First-principles data

trigonal InSb5Te9 (space group P31m) was studied in HSE12s, where its calculated band gap equals 0.39 eV. The (100) surface of BaAuSn (space group Imm2) (7.4 Å film) was studied in r2SCAN meta-GGA, where its calculated band gap equals 0.00 eV. monoclinic Mo3TaSe2S4Te2 (space group Cm) was studied in rev-vdW-DF2, where its calculated band gap equals 0.00 eV. Within HSE06 hybrid DFT, tetragonal intermetallic Nb6VPt (100) (space group I4/mmm) (film 9.1 angstroms in thickness) is found to have a calculated band gap of 0.00 eV.